Relaxed structures from a DFT study of interstitial C near the interface of nitrided SiO2 on 4H-SiC(11-20)

They can include metastable forms and reference structures, such as a clean host or a free molecule. Learned potentials proposed many of the starting structures, and made any amorphous part.

A periodic cell (C137H8N24O120Si214, charge +2), relaxed in HSE06:
503
Lattice="10.6618 10.0772 0 -10.6618 10.0772 0 0.2082 1.0451 27.3764" pbc="T T T"
Si 0.952 2.868 0.613
Si -8.024 10.238 0.593
Si 2.636 10.247 0.6
C -7.933 12.203 0.561
C 2.728 12.204 0.573
Si 0.956 12.956 0.642
Si -0.718 5.388 0.671
Si -4.461 7.813 0.712
Si 6.207 7.817 0.713
C -4.355 9.687 0.708
C 6.304 9.69 0.71
Si -2.643 10.479 0.724
Si 8.015 10.48 0.726
Si -0.701 15.461 0.677
N 0.871 4.635 0.817
Si 4.608 5.283 0.767
Si 0.938 7.85 0.766
Si -4.389 12.927 0.783
Si 6.263 12.927 0.791
Si 4.592 15.357 0.786
Si 0.944 17.912 0.771
N -4.449 4.599 0.913
N -6.027 7.029 0.921
N 4.638 7.031 0.92
N -0.642 7.132 0.914
N -9.65 9.597 0.855
N 1.009 9.605 0.864
N -2.809 12.224 0.923
N 7.848 12.227 0.928
N -4.44 14.678 0.903
N 0.881 14.715 0.861
N -0.64 17.209 0.911
C 0.041 2.119 2.116
C -1.724 4.667 2.133
Si 1.829 5.275 2.128
C -7.038 9.653 2.128
C 3.621 9.656 2.133
C 0.046 12.203 2.14
C -1.716 14.742 2.122
Si 0.076 0.226 2.158
Si -1.752 2.773 2.177
C 3.59 4.639 2.209
Si -3.498 5.283 2.2
C -3.451 7.168 2.158
C 1.881 7.151 2.216
C 7.214 7.17 2.156
Si -7.01 7.744 2.208
Si -1.681 7.801 2.177
Si 3.656 7.754 2.203
C -1.695 9.7 2.159
C 8.964 9.697 2.158
Si -5.282 10.336 2.198
Si 0.077 10.318 2.172
Si 5.377 10.339 2.202
C -5.311 12.22 2.248
Si -7.073 12.813 2.186
Si 3.582 12.817 2.204
Si -1.743 12.853 2.175
C 3.584 14.712 2.227
Si 1.821 15.343 2.205
Si -3.477 15.36 2.188
C 1.883 17.222 2.221
Si -1.673 17.87 2.181
C 5.346 12.219 2.255
Si 0.924 2.723 3.679
C 0.929 4.63 3.675
Si -0.844 5.299 3.716
Si 4.548 5.277 3.72
Si -4.364 7.797 3.726
Si 0.954 7.804 3.739
Si 6.31 7.799 3.729
C -9.717 9.669 3.728
C -4.369 9.688 3.727
C 0.942 9.686 3.746
C 6.288 9.691 3.732
Si -7.936 10.278 3.701
Si -2.59 10.333 3.725
Si 2.723 10.297 3.708
Si 8.069 10.321 3.728
C -7.964 12.186 3.721
C 2.694 12.192 3.732
Si 0.92 12.828 3.724
C -4.35 14.733 3.749
Si -0.837 15.355 3.723
Si 0.963 17.852 3.746
C -4.377 4.656 3.762
C -6.139 7.167 3.768
C -0.829 7.191 3.757
C 4.525 7.174 3.766
C -2.59 12.23 3.751
C 8.066 12.229 3.756
Si -4.376 12.839 3.753
Si 6.268 12.839 3.764
C 0.936 14.719 3.752
Si 4.49 15.346 3.761
C -0.828 17.255 3.753
Si 1.983 5.311 5.016
C 0.029 2.076 5.221
Si -7.032 12.8 5.248
Si 0.045 20.332 5.249
Si -1.735 2.749 5.294
C 3.672 4.627 5.257
C -1.716 4.656 5.288
Si -3.524 5.287 5.284
C -3.489 7.18 5.278
C 1.847 7.15 5.283
C 7.173 7.173 5.277
Si -7.036 7.78 5.286
Si -1.732 7.837 5.266
Si 3.639 7.808 5.289
C -7.035 9.669 5.254
C -1.72 9.708 5.275
C 3.615 9.687 5.266
C 8.934 9.672 5.276
Si -5.255 10.308 5.267
Si 0.062 10.323 5.282
Si 5.398 10.318 5.272
C -5.264 12.204 5.282
C 0.052 12.211 5.28
C 5.381 12.212 5.292
Si -1.721 12.84 5.29
Si 3.597 12.827 5.276
C -1.721 14.728 5.276
C 3.603 14.716 5.293
Si 1.825 15.346 5.286
Si -3.492 15.359 5.289
C 1.845 17.245 5.288
Si -1.714 17.862 5.284
C 1.2 4.258 6.383
Si 0.974 2.407 6.76
C -4.392 4.654 6.832
Si 4.506 5.294 6.825
C -6.157 7.171 6.831
C -0.862 7.239 6.827
C 4.503 7.183 6.833
Si -4.387 7.803 6.817
Si 0.95 7.802 6.826
Si 6.289 7.803 6.814
C -9.71 9.695 6.821
C -4.383 9.69 6.815
C 0.949 9.68 6.827
C 6.278 9.69 6.814
Si -7.9 10.256 6.812
Si -2.61 10.332 6.82
Si 2.726 10.324 6.815
Si 8.054 10.313 6.818
C -7.885 12.153 6.812
C -2.615 12.221 6.83
C 2.716 12.212 6.823
C 8.047 12.213 6.829
Si -4.389 12.839 6.823
Si 0.94 12.837 6.819
Si 6.263 12.839 6.825
C -4.393 14.729 6.828
C 0.941 14.724 6.825
Si -0.83 15.356 6.818
Si 4.486 15.353 6.828
C -0.824 17.252 6.822
Si 0.953 17.863 6.821
Si -1.111 5.412 6.87
C 0.685 4.991 7.264
C 0.058 2.134 8.346
C 7.171 7.178 8.346
Si -1.739 2.751 8.366
C -1.78 4.649 8.406
C 3.592 4.654 8.361
Si -3.558 5.29 8.393
C -3.499 7.182 8.354
C 1.856 7.236 8.387
Si -7.044 7.786 8.372
Si -1.739 7.839 8.386
Si 3.645 7.837 8.375
C -7.043 9.675 8.367
C -1.722 9.709 8.365
C 3.616 9.709 8.361
C 8.942 9.687 8.357
Si -5.27 10.321 8.354
Si 0.058 10.327 8.376
Si 5.395 10.332 8.352
C -5.282 12.22 8.354
C 0.052 12.215 8.357
C 5.382 12.222 8.356
Si -7.054 12.825 8.377
Si -1.725 12.84 8.37
Si 3.601 12.84 8.368
C -1.724 14.728 8.357
C 3.603 14.728 8.364
Si -3.494 15.363 8.361
Si 1.825 15.355 8.362
C 1.84 17.252 8.353
Si -1.713 17.87 8.357
Si 0.052 20.367 8.387
Si 1.924 5.409 8.629
Si 0.942 2.746 9.913
C -4.41 4.653 9.918
Si -0.861 5.296 9.938
Si 4.519 5.29 9.916
C -6.153 7.177 9.908
C -0.823 7.187 9.891
C 4.514 7.185 9.906
Si -4.384 7.81 9.895
Si 0.945 7.837 9.928
Si 6.295 7.808 9.887
C -9.713 9.685 9.923
C -4.383 9.697 9.882
C 0.945 9.708 9.93
C 6.28 9.695 9.879
Si -7.936 10.31 9.912
Si -2.609 10.335 9.91
Si 2.726 10.331 9.915
Si 8.056 10.32 9.903
C -7.949 12.213 9.911
C -2.62 12.223 9.91
C 2.711 12.22 9.913
C 8.046 12.217 9.907
Si -4.394 12.844 9.894
Si 0.93 12.837 9.905
Si 6.261 12.842 9.896
C -4.386 14.733 9.895
C 0.935 14.725 9.895
Si -0.84 15.355 9.901
Si 4.481 15.36 9.909
C -0.822 17.251 9.885
Si 0.956 17.867 9.892
C 0.924 4.645 9.968
C 0.04 2.133 11.433
C 3.617 4.664 11.437
C -3.484 7.189 11.414
C 1.85 7.182 11.422
C 7.181 7.188 11.409
Si -1.703 7.813 11.438
C -1.722 9.701 11.442
C 8.941 9.696 11.437
Si -5.264 10.33 11.417
Si 5.4 10.329 11.416
C -5.282 12.232 11.418
C 0.039 12.217 11.438
C 5.38 12.229 11.419
C -1.74 14.725 11.442
C 3.61 14.738 11.437
Si 1.827 15.348 11.431
Si -3.508 15.37 11.441
C 1.85 17.255 11.409
Si -1.694 17.88 11.424
Si -1.746 2.75 11.467
C -1.748 4.647 11.459
Si -3.523 5.294 11.453
Si 1.835 5.277 11.498
Si -7.033 7.801 11.454
Si 3.635 7.809 11.458
C -7.05 9.7 11.452
C 3.612 9.703 11.453
Si 0.052 10.326 11.488
Si -7.068 12.844 11.465
Si -1.744 12.833 11.465
Si 3.589 12.847 11.461
Si 0.055 20.386 11.482
C -4.368 9.699 12.949
C 6.296 9.698 12.947
C -0.77 17.254 12.946
Si 0.887 2.721 13.014
C 0.922 4.626 13.002
Si -0.825 5.292 12.975
Si 4.484 5.298 13.005
C -6.108 7.178 13.01
C -0.771 7.178 12.954
C 4.556 7.179 13.011
Si -4.345 7.804 12.975
Si 0.995 7.801 12.983
Si 6.323 7.804 12.971
Si -7.956 10.342 13.002
Si -2.592 10.308 13.014
Si 2.706 10.346 13.005
Si 8.072 10.303 13.009
C -7.998 12.228 13.033
C -2.645 12.212 13.035
C 2.663 12.228 13.034
C 8.017 12.21 13.034
Si 0.887 12.806 13.009
Si -4.413 12.854 12.977
Si 6.246 12.853 12.978
C -4.397 14.745 13.011
C 0.926 14.708 12.97
C 6.26 14.744 13.018
Si -0.82 15.368 12.957
Si 4.474 15.372 12.999
Si 0.997 17.87 12.966
C 0.95 9.687 13.078
C 0.951 19.76 13.072
N 2.019 7.111 14.23
N -5.445 12.224 14.24
N 5.218 12.223 14.242
N 2.017 17.188 14.221
N -0.095 2.005 14.308
N 3.486 4.632 14.303
N -3.335 7.143 14.261
N -1.65 9.585 14.339
N 9.013 9.582 14.334
N -0.094 12.087 14.311
N 3.484 14.708 14.301
N -3.333 17.22 14.257
Si 1.881 5.382 14.428
Si -1.729 7.826 14.434
Si -5.316 10.464 14.37
Si 5.348 10.463 14.37
Si 1.878 15.456 14.402
Si -1.724 17.898 14.425
Si -1.673 2.772 14.534
C -1.667 4.675 14.549
Si -3.425 5.388 14.469
Si -7.075 7.829 14.476
Si 3.591 7.832 14.479
C -7.013 9.695 14.473
C 3.65 9.695 14.474
Si -1.671 12.853 14.532
Si -7.02 12.958 14.47
Si 3.641 12.958 14.469
C -1.664 14.755 14.538
Si -3.418 15.466 14.463
Si -0.066 10.34 14.57
Si -0.065 20.409 14.565
H -7.522 10.049 15.379
H 3.144 10.05 15.38
O -4.318 10.127 15.58
O 6.345 10.125 15.58
O 0.913 5.176 15.734
O -1.022 7.12 15.736
O 0.914 15.245 15.713
O -1.017 17.196 15.729
O -4.207 4.946 15.805
H 8.411 12.347 15.796
H -2.25 12.356 15.796
O -4.206 15.025 15.797
Si -0.687 5.514 15.924
O -6.49 7.328 15.899
O 4.175 7.327 15.9
Si -0.682 15.59 15.912
O -7.514 12.609 15.991
O 3.15 12.607 15.992
O 0.439 9.913 16.08
O 0.44 19.987 16.076
O 4.154 4.684 17.111
O 4.151 14.762 17.113
Si -4.282 10.021 17.165
Si 6.38 10.023 17.165
Si -4.929 15.134 17.222
Si 5.729 15.135 17.228
O -1.129 5.076 17.41
Si -6.039 7.601 17.426
Si 4.626 7.6 17.428
Si -7.326 13.404 17.414
Si 3.334 13.404 17.413
O -1.12 15.153 17.401
O -5.546 9.126 17.605
O 5.118 9.126 17.607
O -2.912 9.335 17.599
O 7.75 9.338 17.599
Si 0.527 9.979 17.72
Si 0.527 20.056 17.716
O -4.837 6.573 17.759
O 5.828 6.571 17.757
O -4.261 11.496 17.766
O 6.398 11.498 17.765
O 0.401 1.451 18.115
O 1.902 3.579 18.077
O 0.402 11.526 18.125
O 1.899 13.656 18.074
O -4.256 14.082 18.233
O 6.402 14.083 18.239
O -8.722 9.428 18.27
O 1.94 9.424 18.271
O 3.413 7.335 18.454
O -6.439 12.592 18.503
O 4.219 12.592 18.504
O 3.41 17.414 18.452
O -0.601 9.162 18.556
O -0.6 19.241 18.555
Si -4.832 12.652 18.708
Si 5.826 12.652 18.71
Si 0.941 2.668 19.008
Si -0.795 5.027 18.991
Si -2.147 9.29 19.014
Si 8.515 9.291 19.014
Si 0.941 12.748 19.011
Si -0.793 15.108 18.983
O 0.429 6.038 19.325
Si -7.928 8.502 19.341
Si 2.735 8.5 19.343
O 0.432 16.118 19.32
O -0.351 3.538 19.424
O -0.352 13.619 19.422
O -2.768 8.027 19.801
O -2.768 18.108 19.802
O -2.05 5.496 19.904
O -2.406 10.595 19.944
O 8.256 10.596 19.944
O -2.049 15.577 19.896
O -6.724 9.299 20.058
O 3.938 9.296 20.061
O -4.354 12.419 20.213
O 6.305 12.416 20.215
O -8.866 12.247 20.279
O 1.798 12.257 20.283
O 1.781 7.898 20.503
O 1.781 17.978 20.502
Si 0.656 6.78 20.75
Si 0.657 16.857 20.746
Si -2.231 6.866 20.769
Si -2.23 16.943 20.767
Si -3.463 11.293 20.959
Si 7.198 11.292 20.96
O -0.765 7.393 21.239
O -0.763 17.47 21.236
O -4.529 10.163 21.446
O 6.134 10.161 21.447
Si -6.107 9.781 21.465
Si 4.555 9.781 21.467
Si -8.317 11.913 21.743
Si 2.347 11.918 21.746
O -6.931 11.113 21.822
O 3.732 11.114 21.821
O 1.031 5.707 21.907
O 1.033 15.782 21.901
O -3.203 6.626 22.027
O -3.198 16.701 22.028
O -2.617 12.049 22.118
O 8.044 12.047 22.118
O -6.356 8.596 22.534
O 4.308 8.597 22.539
O -9.488 11.055 22.474
O 1.175 11.058 22.474
O -8.004 13.24 22.622
O 2.663 13.24 22.63
O -0.983 4.114 22.661
O -0.982 14.193 22.661
O -3.66 14.303 22.948
O 6.999 14.301 22.941
Si -2.344 3.28 23.037
Si -2.341 13.358 23.038
Si 0.182 5.149 23.17
Si 0.184 15.229 23.166
Si -3.828 5.8 23.283
Si -3.82 15.88 23.288
O -5.36 6.314 23.548
O 5.309 6.318 23.556
Si -5.725 7.888 23.832
Si 4.942 7.891 23.837
O -0.473 6.354 23.996
O -0.469 16.439 23.987
O -4.275 8.535 24.067
O 6.393 8.538 24.068
Si -9.639 10.848 24.066
Si 1.021 10.851 24.066
Si 2.325 3.388 24.184
O 1.211 4.534 24.244
Si 2.323 13.467 24.191
O 1.211 14.617 24.243
O -0.525 10.726 24.444
O 10.138 10.734 24.447
O -8.767 9.587 24.532
O 1.9 9.593 24.531
O -2.09 12.858 24.566
O 8.567 12.862 24.567
O -2.977 5.99 24.66
O -2.966 16.071 24.664
O -8.998 12.133 24.816
O 1.654 12.137 24.819
O -3.1 10.518 25.033
O 7.564 10.52 25.038
Si -1.573 6.657 25.11
O -6.66 8.225 25.126
O 4.006 8.231 25.131
O -1.778 8.256 25.054
O -7.055 13.82 25.089
O 3.601 13.819 25.1
Si -1.559 16.738 25.113
O -1.77 18.336 25.059
Si -3.231 8.931 25.199
Si 7.437 8.931 25.201
Si -1.77 11.411 25.19
Si 8.891 11.416 25.192
Si -7.816 9.169 25.76
Si 2.849 9.177 25.761
O -1.151 6.128 26.588
O -3.749 8.399 26.631
O 6.915 8.4 26.632
O -7.269 10.481 26.618
O 3.39 10.487 26.624
Si -6.607 14.067 26.61
Si 4.047 14.068 26.623
O -1.122 16.206 26.584
H 0.418 3.594 26.761
O 4.124 5.615 26.848
O 1.893 8.374 26.799
O -1.494 11.405 26.781
O 9.167 11.415 26.783
O -5.061 13.547 26.839
O 5.596 13.547 26.846
H 0.419 13.689 26.787
O 1.897 18.442 26.799
O 4.118 15.691 26.86
H -4.683 11.075 27.191
H 5.975 11.078 27.194

A periodic cell (C137H8N24O120Si214, charge +1, net moment 1 μB), relaxed in HSE06:
503
Lattice="10.6618 10.0772 0 -10.6618 10.0772 0 0.2082 1.0451 27.3764" pbc="T T T"
Si -8.019 10.259 0.608
Si 2.633 10.269 0.584
C -7.932 12.219 0.58
C 2.728 12.229 0.561
Si 0.953 12.978 0.638
Si 0.959 2.896 0.653
Si -0.702 5.4 0.69
Si -4.45 7.83 0.719
Si 6.212 7.829 0.696
C -4.354 9.703 0.712
C 6.311 9.704 0.7
Si -2.646 10.495 0.732
Si 8.024 10.497 0.728
Si -0.703 15.48 0.678
Si 4.596 5.292 0.79
Si 0.939 7.86 0.773
Si -4.396 12.94 0.795
Si 6.273 12.947 0.789
Si 4.604 15.38 0.784
Si 0.953 17.934 0.774
N -4.439 4.619 0.91
N 0.883 4.656 0.873
N 4.638 7.047 0.887
N -6.017 7.051 0.918
N -0.641 7.149 0.914
N -9.645 9.618 0.864
N 1.009 9.622 0.857
N -2.812 12.241 0.925
N 7.856 12.242 0.925
N -4.448 14.691 0.912
N 0.88 14.736 0.859
N -0.633 17.227 0.898
C 0.049 2.142 2.146
C -1.717 4.682 2.134
C 7.223 7.184 2.134
C -7.033 9.669 2.135
C 3.621 9.682 2.111
C 0.041 12.221 2.132
C -1.721 14.759 2.125
Si 0.088 0.252 2.177
Si -1.743 2.791 2.183
C 3.589 4.654 2.241
Si -3.488 5.298 2.206
Si 1.825 5.286 2.216
C -3.445 7.183 2.162
C 1.884 7.17 2.224
Si -6.998 7.763 2.21
Si -1.674 7.811 2.187
Si 3.651 7.77 2.157
C -1.697 9.713 2.16
C 8.974 9.714 2.156
Si -5.279 10.35 2.208
Si 0.071 10.333 2.166
Si 5.381 10.36 2.189
C 5.349 12.24 2.248
Si -7.075 12.83 2.211
Si -1.749 12.867 2.179
Si 3.587 12.85 2.189
C 3.592 14.739 2.219
Si -3.489 15.373 2.198
Si 1.827 15.366 2.203
C 1.897 17.243 2.217
Si -1.66 17.89 2.17
C -5.312 12.233 2.258
Si 0.927 2.765 3.73
Si -0.83 5.296 3.732
C 4.539 7.19 3.711
Si -4.355 7.805 3.736
Si 0.954 7.814 3.748
Si 6.332 7.816 3.697
C -9.71 9.696 3.743
C -4.369 9.697 3.734
C 0.939 9.708 3.734
C 6.297 9.706 3.72
Si -7.932 10.299 3.712
Si -2.59 10.334 3.735
Si 8.085 10.342 3.728
Si 2.698 10.368 3.661
C -7.964 12.199 3.733
C 2.686 12.243 3.706
Si 0.913 12.853 3.715
C 0.938 14.738 3.747
Si -0.83 15.371 3.72
C -0.788 17.271 3.725
Si 0.988 17.88 3.744
C -4.37 4.676 3.762
C 0.95 4.663 3.767
Si 4.501 5.28 3.778
C -6.134 7.184 3.771
C -0.822 7.196 3.758
C -2.595 12.238 3.755
C 8.07 12.242 3.756
Si -4.387 12.85 3.768
Si 6.28 12.865 3.758
C -4.372 14.753 3.764
Si 4.501 15.363 3.762
Si 3.556 7.976 5.07
C 7.28 7.177 5.198
C 3.593 9.806 5.204
Si 5.408 10.362 5.245
Si -1.634 17.889 5.25
Si 0.079 0.251 5.281
C 0.058 2.144 5.28
Si -1.712 2.78 5.288
C 3.615 4.627 5.317
C -1.716 4.665 5.276
Si -3.493 5.291 5.294
Si 1.846 5.286 5.304
C -3.481 7.183 5.28
C 1.87 7.202 5.297
Si -7.033 7.798 5.293
Si -1.711 7.806 5.29
C -7.042 9.686 5.268
C -1.713 9.694 5.278
C 8.966 9.703 5.271
Si -5.262 10.311 5.275
Si 0.059 10.327 5.279
C -5.276 12.206 5.291
C 0.056 12.218 5.272
C 5.387 12.24 5.281
Si -7.063 12.803 5.279
Si -1.717 12.84 5.29
Si 3.598 12.843 5.266
C -1.714 14.729 5.272
C 3.606 14.728 5.289
Si -3.481 15.356 5.284
Si 1.83 15.358 5.284
C 1.852 17.254 5.287
C 4.788 7.58 6.36
Si 6.547 7.914 6.711
Si 0.943 2.756 6.823
C -4.386 4.655 6.828
C 0.944 4.653 6.831
Si -0.832 5.286 6.823
C -6.155 7.173 6.831
C -0.825 7.179 6.824
Si -4.38 7.797 6.816
Si 0.943 7.807 6.835
C -9.712 9.684 6.828
C -4.382 9.684 6.815
C 0.944 9.691 6.827
C 6.321 9.758 6.793
Si -7.938 10.303 6.817
Si -2.603 10.312 6.82
Si 2.708 10.332 6.801
Si 8.099 10.368 6.812
C -7.948 12.193 6.829
C -2.604 12.203 6.828
C 2.716 12.217 6.817
C 8.063 12.244 6.826
Si -4.377 12.8 6.826
Si 0.938 12.839 6.815
Si 6.274 12.848 6.822
C -4.371 14.696 6.826
C 0.943 14.725 6.821
Si -0.827 15.358 6.814
Si 4.497 15.356 6.826
C -0.812 17.254 6.814
Si 0.964 17.874 6.821
Si 4.479 5.011 6.932
C 4.288 6.792 7.269
C -3.494 7.172 8.349
C 7.168 7.184 8.31
C 3.602 9.658 8.342
Si 5.392 10.313 8.343
C 5.374 12.206 8.345
C 0.053 2.132 8.361
Si -1.721 2.766 8.374
C 3.552 4.526 8.446
C -1.724 4.652 8.363
Si 1.801 5.244 8.391
Si -3.5 5.281 8.363
C 1.743 7.152 8.41
Si -7.046 7.791 8.368
Si -1.722 7.794 8.363
C -7.055 9.679 8.365
C -1.719 9.682 8.361
C 8.949 9.691 8.352
Si -5.274 10.303 8.354
Si 0.051 10.317 8.374
C -5.286 12.194 8.357
C 0.049 12.209 8.354
Si -7.086 12.75 8.41
Si -1.727 12.832 8.368
Si 3.602 12.838 8.361
C -1.728 14.724 8.351
C 3.605 14.723 8.358
Si -3.502 15.356 8.353
Si 1.829 15.352 8.357
C 1.841 17.245 8.352
Si -1.696 17.878 8.351
Si 0.066 20.392 8.374
Si 3.451 7.798 8.567
Si 0.92 2.734 9.919
C -4.394 4.644 9.893
C 0.916 4.624 9.919
Si 4.479 5.242 9.925
Si -0.856 5.267 9.915
C -6.154 7.169 9.903
C -0.861 7.162 9.909
Si -4.38 7.792 9.887
Si 0.892 7.79 9.938
Si 6.27 7.797 9.867
C -9.724 9.668 9.923
C -4.386 9.679 9.883
C 0.934 9.68 9.927
C 6.271 9.68 9.869
Si -7.949 10.284 9.924
Si -2.612 10.313 9.901
Si 2.709 10.316 9.913
Si 8.053 10.315 9.893
C -7.973 12.164 9.946
C -2.625 12.208 9.904
C 2.707 12.205 9.903
C 8.037 12.208 9.903
Si -4.403 12.829 9.889
Si 0.925 12.826 9.899
Si 6.26 12.834 9.885
C -4.398 14.727 9.889
C 0.933 14.714 9.889
Si -0.844 15.344 9.895
Si 4.494 15.352 9.894
C -0.827 17.239 9.88
Si 0.953 17.86 9.887
C 4.488 7.155 9.963
C 0.026 2.114 11.444
Si -3.524 5.276 11.439
Si 1.817 5.253 11.445
C -3.501 7.172 11.418
C 1.831 7.164 11.429
C 7.165 7.175 11.391
Si -1.723 7.793 11.439
C -1.732 9.686 11.442
C 8.93 9.682 11.431
Si -5.27 10.312 11.414
Si 5.391 10.316 11.408
C -5.29 12.216 11.417
C 0.032 12.201 11.432
C 5.373 12.215 11.411
C -1.748 14.712 11.435
C 3.612 14.725 11.426
Si 1.827 15.336 11.422
Si -3.521 15.356 11.432
C 1.846 17.241 11.405
Si -1.706 17.869 11.414
Si -1.755 2.736 11.464
C -1.754 4.629 11.451
C 3.602 4.637 11.455
Si -7.034 7.784 11.451
Si 3.61 7.79 11.5
C -7.054 9.677 11.46
C 3.602 9.687 11.452
Si 0.043 10.306 11.482
Si -7.084 12.82 11.473
Si -1.752 12.817 11.458
Si 3.585 12.834 11.452
Si 0.047 20.372 11.478
C -4.376 9.684 12.95
C 6.285 9.682 12.941
Si -0.826 15.354 12.946
C -0.779 17.239 12.936
Si 0.876 2.707 13.012
C 0.915 4.612 12.981
Si -0.833 5.274 12.961
Si 4.467 5.276 13.008
C -6.117 7.16 13.012
C -0.786 7.162 12.957
C 4.545 7.161 13.035
Si -4.355 7.788 12.973
Si 0.98 7.781 12.984
Si 6.312 7.788 12.961
Si -7.964 10.324 13.005
Si -2.6 10.293 13.009
Si 2.694 10.333 13.002
Si 8.063 10.289 13.002
C -8.01 12.207 13.046
C -2.653 12.198 13.031
C 2.655 12.215 13.028
C 8.006 12.193 13.033
Si -4.422 12.839 12.973
Si 0.879 12.791 13
Si 6.239 12.838 12.97
C -4.407 14.731 13.007
C 0.92 14.694 12.961
C 6.253 14.727 13.009
Si 4.47 15.356 12.99
Si 0.99 17.856 12.959
C 0.94 9.671 13.077
C 0.942 19.743 13.074
N 2.005 7.096 14.238
N -5.452 12.211 14.241
N 5.209 12.207 14.236
N -3.338 17.206 14.243
N 2.006 17.172 14.219
N -0.105 1.992 14.315
N 3.475 4.614 14.313
N -3.348 7.129 14.263
N -1.66 9.571 14.339
N 9.004 9.568 14.331
N -0.101 12.074 14.306
N 3.477 14.692 14.294
Si 1.868 5.362 14.411
Si -1.74 7.81 14.431
Si -5.324 10.449 14.367
Si 5.337 10.448 14.363
Si 1.871 15.441 14.393
Si -1.73 17.885 14.413
Si -1.683 2.756 14.53
C -1.678 4.66 14.543
Si -3.432 5.373 14.458
Si -7.085 7.812 14.473
Si 3.575 7.817 14.493
C -7.02 9.677 14.476
C 3.639 9.682 14.473
Si -1.678 12.84 14.523
Si -7.03 12.941 14.473
Si 3.633 12.944 14.459
C -1.671 14.741 14.531
Si -3.425 15.452 14.45
Si -0.076 10.326 14.563
Si -0.074 20.397 14.563
H -7.527 10.031 15.383
H 3.134 10.046 15.377
O -4.327 10.118 15.581
O 6.331 10.107 15.577
O 0.9 5.154 15.721
O -1.034 7.105 15.737
O 0.907 15.228 15.706
O -1.025 17.183 15.72
O -4.216 4.931 15.796
H -2.255 12.346 15.791
H 8.399 12.337 15.794
O -4.209 15.02 15.792
Si -0.698 5.498 15.913
O -6.507 7.313 15.902
O 4.157 7.326 15.921
Si -0.689 15.577 15.901
O -7.511 12.593 16.003
O 3.142 12.596 15.986
O 0.429 9.907 16.079
O 0.429 19.98 16.08
O 4.154 4.679 17.114
O 4.144 14.754 17.109
Si -4.291 10.012 17.164
Si 6.38 10.016 17.16
Si -4.929 15.127 17.216
Si 5.723 15.127 17.217
O -1.132 5.066 17.407
Si -6.047 7.59 17.423
Si 4.628 7.594 17.44
Si -7.327 13.4 17.416
Si 3.328 13.395 17.403
O -1.123 15.146 17.395
O -5.552 9.115 17.606
O 5.126 9.117 17.623
O -2.92 9.33 17.603
O 7.756 9.341 17.595
Si 0.522 9.97 17.715
Si 0.526 20.053 17.716
O -4.842 6.563 17.752
O 5.831 6.562 17.758
O -4.273 11.484 17.771
O 6.396 11.493 17.756
O 0.408 1.447 18.125
O 1.901 3.58 18.079
O 0.403 11.515 18.132
O 1.895 13.649 18.069
O -4.253 14.073 18.225
O 6.395 14.078 18.233
O -8.722 9.421 18.269
O 1.936 9.408 18.261
O 3.425 7.33 18.479
O -6.442 12.594 18.514
O 4.214 12.582 18.495
O 3.409 17.405 18.459
O -0.605 9.156 18.556
O -0.599 19.242 18.562
Si -4.835 12.648 18.708
Si 5.82 12.646 18.7
Si 0.942 2.67 19.013
Si -0.798 5.026 18.986
Si -2.152 9.287 19.015
Si 8.515 9.292 19.013
Si 0.94 12.744 19.01
Si -0.795 15.103 18.976
O 0.426 6.039 19.321
Si -7.929 8.498 19.342
Si 2.732 8.501 19.346
O 0.429 16.113 19.316
O -0.351 3.539 19.425
O -0.354 13.615 19.418
O -2.773 8.027 19.806
O -2.771 18.107 19.798
O -2.052 5.497 19.902
O -2.405 10.594 19.946
O 8.253 10.596 19.945
O -2.052 15.576 19.888
O -6.727 9.295 20.064
O 3.923 9.317 20.063
O -4.35 12.423 20.213
O 6.298 12.414 20.206
O -8.864 12.261 20.288
O 1.8 12.262 20.284
O 1.776 7.902 20.505
O 1.777 17.974 20.502
Si 0.653 6.78 20.746
Si 0.653 16.853 20.742
Si -2.233 6.864 20.771
Si -2.234 16.941 20.761
Si -3.462 11.295 20.959
Si 7.194 11.296 20.957
O -0.766 7.393 21.237
O -0.767 17.466 21.231
O -4.529 10.165 21.443
O 6.13 10.166 21.446
Si -6.107 9.783 21.467
Si 4.549 9.789 21.468
Si 2.348 11.928 21.749
O -6.928 11.117 21.82
O 3.732 11.123 21.832
Si -8.312 11.924 21.75
O 1.032 5.707 21.902
O 1.03 15.779 21.898
O -3.199 6.626 22.033
O -3.203 16.7 22.02
O -2.619 12.051 22.119
O 8.039 12.059 22.112
O -6.347 8.601 22.541
O 4.305 8.599 22.532
O -9.483 11.066 22.48
O 1.174 11.072 22.478
O -7.99 13.245 22.635
O 2.667 13.254 22.627
O -0.985 4.125 22.654
O -0.987 14.197 22.655
O -3.665 14.307 22.946
Si -2.343 3.287 23.036
Si -2.346 13.362 23.038
O 7 14.309 22.954
Si 0.181 5.156 23.167
Si 0.18 15.229 23.164
Si -3.818 5.809 23.298
Si -3.823 15.885 23.287
O -5.35 6.326 23.565
O 5.307 6.325 23.554
Si -5.713 7.902 23.844
Si 4.94 7.899 23.834
O -0.469 6.366 23.99
O -0.471 16.44 23.984
O -4.259 8.544 24.069
O 6.391 8.549 24.056
Si -9.631 10.858 24.073
Si 1.027 10.862 24.071
Si 2.328 3.398 24.195
O 1.209 4.542 24.24
Si 2.331 13.479 24.19
O 1.206 14.615 24.24
O 10.146 10.734 24.449
O -8.747 9.603 24.531
O 1.897 9.597 24.528
O -0.519 10.749 24.451
O -2.093 12.871 24.567
O 8.581 12.867 24.561
O -2.961 6 24.671
O -2.967 16.077 24.659
O -9 12.146 24.823
O 1.675 12.144 24.819
O -3.091 10.529 25.03
O 7.571 10.53 25.018
O -1.77 18.343 25.037
Si -1.555 6.669 25.121
O -6.644 8.248 25.136
O 4.005 8.242 25.125
O -1.764 8.267 25.057
O -7.06 13.836 25.106
O 3.609 13.846 25.092
Si -1.56 16.745 25.11
Si -3.218 8.941 25.205
Si 7.441 8.943 25.185
Si -1.767 11.428 25.198
Si 8.9 11.422 25.191
Si -7.802 9.193 25.77
Si 2.848 9.187 25.762
O -1.115 6.142 26.591
O -3.735 8.415 26.636
O 6.923 8.414 26.616
O -7.264 10.507 26.625
O 3.388 10.505 26.609
Si -6.615 14.079 26.632
Si 4.054 14.093 26.618
O -1.125 16.222 26.583
H 0.425 3.635 26.794
O 1.897 8.388 26.803
O -1.495 11.425 26.786
O 9.169 11.421 26.779
O -5.065 13.562 26.847
O 5.602 13.569 26.84
H 0.419 13.714 26.781
O 1.904 18.465 26.799
O 4.113 5.626 26.869
O 4.129 15.716 26.855
H -4.686 11.091 27.198
H 5.987 11.097 27.183
